{"compound": "LaZnGa(11-24)", "space_group": "P6₃/mmc, #194", "method": "r²SCAN", "workfunction [eV]": 3.30}
{"compound": "Ti2IrGa3", "space_group": "P63/mmc", "system": "(10-10) surface", "method": "r²SCAN", "workfunction [eV]": 3.92}
{"compound": "YZrRu2", "space_group": "P4/mmm", "system": "(112) surface", "method": "r²SCAN", "workfunction [eV]": 3.45}
{"compound": "Ni₇Ir₃(310)", "space_group": "C2/m, #12", "method": "r²SCAN", "workfunction [eV]": 4.90}
{"compound": "FeB-type NdPt(102)", "method": "r²SCAN", "workfunction [eV]": 3.03}
{"compound": "FeCo₆Al₃(10-2)", "space_group": "P2₁/m, #11", "method": "r²SCAN", "workfunction [eV]": 4.81}
{"compound": "TiPd2", "space_group": "I4/mmm", "system": "(110) surface", "method": "r²SCAN", "workfunction [eV]": 4.43}
{"compound": "NiAs-type PtSb(10-10)", "method": "r²SCAN", "workfunction [eV]": 4.61}
{"compound": "HfAl", "space_group": "Pnma", "system": "(102) surface", "method": "r²SCAN", "workfunction [eV]": 4.12}
{"compound": "Cu₆Ge(01-18)", "space_group": "R-3m, #166", "method": "r²SCAN", "workfunction [eV]": 4.62}
{"compound": "Pt₃CuZn₄(116)", "space_group": "I4/mmm, #139", "method": "r²SCAN", "workfunction [eV]": 4.70}
{"compound": "Y₂GaAs(111)", "space_group": "Cmcm, #63", "method": "r2SCAN+rVV10", "workfunction [eV]": 3.66}